[r²SCAN+rVV10] Nb monomer at a close-packed step on Ta(110) (remark: this method missed its lab check on barriers; the program warned about an electronic state; the slab's magnetism may be an artefact): migration barrier along the step bottom, by hopping = 0.457 eV
[PBEsol] Rh monomer at a close-packed step on Al(100) (remark: the same calculation in r2SCAN+rVV10 missed its lab check on barriers; the adatom is metastable, as it's lower once it enters or rearranges the surface): migration barrier along the step bottom, by hopping = 0.737 eV